With r2SCAN meta-GGA, we obtain for hexagonal Y3Ir2AuIn3 (P-62m, hexagonal) an electrical resistivity along the a axis at 300 K of 70 micro-ohm cm and a c-axis resistivity at 300 K of 24 micro-ohm cm.
With r²SCAN+U and HSE06, we obtain for Ba3Co3(TeO6)(PO4)2 (P321) a largest longitudinal component of the piezoelectric stress tensor in any direction of 0.43 C/m2, a longitudinal d_max of 8.9 pC/N, a maximum shear piezoelectric response d_shear of 18.0 pC/N, a magnitude of the hydrostatic piezoelectric coefficient dh of 0.0 pC/N, a maximum longitudinal piezoelectric voltage coefficient of 94.5 mV m/N and a maximum k_t² of 2.0 %.
With HSE06+SOC, we obtain for holes in the valence band of triclinic palladium hexafluoroantimonate (P-1, triclinic) (remark: The holes are so heavy that they may hop rather than move in bands, which the calculation assumes) an absolute Seebeck coefficient S(T = 600 K) at doping level N = 1e+18 cm⁻³ of 797 uV/K, an absolute Seebeck coefficient S(T = 600 K) at doping level N = 1e+19 cm⁻³ of 599 uV/K, an absolute Seebeck coefficient S(T = 600 K) at doping level N = 1e+20 cm⁻³ of 400 uV/K and an absolute Seebeck coefficient S(T = 600 K) at doping level N = 1e+21 cm⁻³ of 193 uV/K.
With r2SCAN meta-GGA, we obtain for tetragonal Zn4TeSe2S (I-42m, tetragonal) (for T = 600 K) a lattice contribution to the thermal conductivity along a within one grain of size 100 nm of 3.1 W/(m·K), a phonon thermal conductivity in the b direction inside one 100 nm grain of 3.1 W/(m·K) and a grain-interior phonon thermal conductivity parallel to c at 100 nm grain size of 3.0 W/(m·K).
Calculations on trigonal ordered Cd0.2Zn0.8S (P3m1, trigonal) with r2SCAN meta-GGA yield a vib. free energy (50 K) of 37 meV atom⁻¹, a vib. free energy (100 K) of 33 meV atom⁻¹, a vib. free energy (200 K) of 16 meV atom⁻¹, a vib. free energy (298 K) of -11 meV atom⁻¹, a vib. free energy (600 K) of -137 meV atom⁻¹ and a vib. free energy (1000 K) of -363 meV atom⁻¹.
With r²SCAN+SOC, we obtain for electron transport in orthorhombic zinc selenate (Cmcm, orthorhombic) a maximum power factor divided by relaxation time at 300 K of 2.6 ×10¹⁰ W/(m K² s), a maximum power factor divided by relaxation time at 600 K of 7.3 ×10¹⁰ W/(m K² s) and a maximum power factor divided by relaxation time at 900 K of 13 ×10¹⁰ W/(m K² s).
With HSE06+SOC, we obtain for electron transport in chalcopyrite BeGeP2 an absolute Seebeck coefficient S(T = 600 K) at doping level N = 1e+18 cm⁻³ of -555 uV/K, an absolute Seebeck coefficient S(T = 600 K) at doping level N = 1e+19 cm⁻³ of -360 uV/K, an absolute Seebeck coefficient S(T = 600 K) at doping level N = 1e+20 cm⁻³ of -186 uV/K and an absolute Seebeck coefficient S(T = 600 K) at doping level N = 1e+21 cm⁻³ of -79 uV/K.
Calculations on orthorhombic thallium lead triiodide (Cmcm, orthorhombic) with r²SCAN+rVV10 and r²SCAN yield a Fröhlich α (electrons) of 2.49, an electron polaron binding energy of 32 meV, a m*_pol (electron) of 0.68 m0 and an average longitudinal optical (LO) phonon energy of 13 meV.